alpha-N (Pa-3) (-2.4% uniaxial strain along [110]) was studied in TASK (remark: doubtful), where its directional harmonic mean hole mass ⟨1/m_h*⟩⁻¹ equals 8.075 m0.